Task: estimate the LDA result for a 2D slab of BiInSeTe2 (remark: doubtful).
Answer: ionization energy 5.64 eV

Q: What does HSEsol give for a 2D slab of zirconium diselenide (ZrSe2)?
A: The ionization energy is 6.06 eV.

Task: estimate the PBEsol+D3 result for a sheet of CaMg2Br6.
Answer: ionization energy 7.54 eV

Task: estimate the HSE06@PBE result for a 2D slab of TaNbSe2S2I4 (uniaxial strain εyy = +3%, y in-plane and ⊥ shortest lattice vector).
Answer: ionization energy 5.41 eV